Simulation summary

Crystal & Case & Functional & Remark & Result \\
\hline
amorphous phase of In-Ga-Zn-O with 1:4:1 cation stoichiometry & Ga atom (bonded to 4 O; 3.40 Å from the defect) at interstitial H (charge -1; as H on metal; nearest metals Ga at 1.6 Å, Zn at 2.7 Å, Ga at 3.1 Å, Ga at 3.2 Å and Zn at 3.3 Å) & DFT-r2SCAN & such values missed their lab check; a learned potential made the glass; usually not the lowest form at this charge & C_Q (e²qQ/h) of ⁷¹Ga -13.9 MHz; ηQ 0.55 \\
amorphous phase of In-Ga-Zn-O with 2:3:1 cation stoichiometry & Ga atom (with a share of the trapped electrons; neighbours O at 1.86, 1.92, 2.01 and 2.35 Å; nearest metal In at 2.76 Å; 3.54 Å from the defect) at an O vacancy holding one H (charge -1; as H on metal; the missing O was bonded to 2 In, 1 Ga and 1 Zn; nearest metals In at 2.1 Å, Zn at 2.1 Å, Ga at 2.3 Å, In at 2.9 Å and Ga at 3.4 Å) & LAK on r²SCAN geometries & such values missed their lab check; a learned potential made the glass; it may ionize in a larger cell; metals trap two of the electrons, and in HSE06 such forms are almost never as stable as charge +1 & C_Q (e²qQ/h) of ⁷¹Ga -10.1 MHz; ηQ 0.67 \\
amorphous Ga-Zn-O with Ga:Zn = 2:1 & Ga atom (bonded to 5 O at 1.87 to 2.04 Å), non-defective cell, melt-quench realization 5 & HSE06 on r²SCAN geometries & such values missed their lab check; a learned potential made the glass & C_Q (e²qQ/h) of ⁷¹Ga 16.5 MHz \\
amorphous In-Ga oxide (In:Ga = 1:2) & Ga atom (bonded to 4 O; 3.76 Å from the defect) at interstitial H (charge +1; as a hydroxyl; nearest metals Ga at 2.4 Å, In at 2.8 Å, Ga at 2.8 Å, In at 3.0 Å and Ga at 3.1 Å) & HSE06 on r²SCAN geometries & such values missed their lab check; a learned potential made the glass & C_Q (e²qQ/h) of ⁷¹Ga 13.3 MHz \\
amorphous In-Ga-O with In:Ga = 1:5 & Ga atom (bonded to 5 O; to 4 O without the defect; 3.23 Å from the defect) at an O vacancy (charge +2; the missing O was bonded to 2 In and 2 Ga; nearest metals Ga at 1.7 Å, Ga at 2.2 Å, In at 2.5 Å, In at 2.9 Å and Ga at 3.1 Å) & DFT-r2SCAN & such values missed their lab check; a learned potential made the glass; includes a lasting rearrangement of the glass; the sign means little, as η is near 1 & C_Q (e²qQ/h) of ⁷¹Ga 10.3 MHz; ηQ 0.97 \\
Ga₂O₃ in the amorphous phase & Ga atom (bonded to 4 O; 3.62 Å from the defect) at an O vacancy (charge 0; the missing O was bonded to 3 Ga; nearest metals Ga at 1.4 Å, Ga at 1.7 Å, Ga at 2.3 Å, Ga at 3.0 Å and Ga at 3.6 Å) & LAK on r²SCAN geometries & such values missed their lab check; a learned potential made the glass & C_Q (e²qQ/h) of ⁷¹Ga -21.0 MHz \\
amorphous In-Ga-Zn oxide (In:Ga:Zn = 3:2:1) & Ga atom (bonded to 4 O; 3.35 Å from the defect) at an O vacancy (charge 0; the missing O was bonded to 2 In and 1 Ga; nearest metals In at 1.7 Å, In at 1.9 Å, Ga at 2.6 Å, Ga at 3.1 Å and Ga at 3.4 Å) & LAK on r²SCAN geometries & such values missed their lab check; a learned potential made the glass & C_Q (e²qQ/h) of ⁷¹Ga -22.7 MHz \\
amorphous Ga-Zn-O with Ga:Zn = 5:1 & Ga atom (bonded to 5 O at 1.87 to 2.14 Å), non-defective cell, melt-quench realization 7 & HSE06 on r²SCAN geometries & such values missed their lab check; a learned potential made the glass & C_Q (e²qQ/h) of ⁷¹Ga -10.5 MHz \\
amorphous Ga-Zn-O with Ga:Zn = 1:2 & Ga atom (bonded to 4 O; 2.51 Å from the defect) at interstitial H (charge -1; as a hydroxyl; nearest metals Ga at 2.3 Å, Ga at 2.5 Å, Ga at 2.5 Å, Zn at 3.0 Å and Zn at 3.5 Å) & LAK on r²SCAN geometries & such values missed their lab check; a learned potential made the glass; metals trap two of the electrons, and in HSE06 such forms are almost never as stable as charge +1 & C_Q (e²qQ/h) of ⁷¹Ga 11.2 MHz \\
amorphous Ga-Zn oxide (Ga:Zn = 1:1) & Ga atom (bonded to 4 O; to 5 O without the defect; 2.56 Å from the defect) at an O vacancy (charge +2; the missing O was bonded to 2 Ga and 2 Zn; nearest metals Ga at 2.2 Å, Zn at 2.4 Å, Zn at 2.5 Å, Ga at 2.6 Å and Ga at 3.2 Å) & DFT-r2SCAN & such values missed their lab check; a learned potential made the glass & C_Q (e²qQ/h) of ⁷¹Ga 15.6 MHz; ηQ 0.71 \\
amorphous In-Ga-Zn oxide (In:Ga:Zn = 1:3:6) & Ga atom (bonded to 4 O; 3.98 Å from the defect) at an O vacancy holding one H (charge +1; as H on metal; the missing O was bonded to 1 Ga and 3 Zn; nearest metals Zn at 1.6 Å, Ga at 2.3 Å, Zn at 2.5 Å, Ga at 3.0 Å and Zn at 3.2 Å) & LAK on r²SCAN geometries & such values missed their lab check; a learned potential made the glass & C_Q (e²qQ/h) of ⁷¹Ga -12.1 MHz \\